{"compound": "Hf2TiPd2Ni2As4", "space_group": "Pm", "method": "DFT (r2SCAN)", "average distance from Hf to its 10 nearest neighbors [Å]": 2.811}
{"compound": "HfNb3In2", "space_group": "P1", "method": "DFT (r2SCAN)", "average distance from Hf to its 10 nearest neighbors [Å]": 3.008}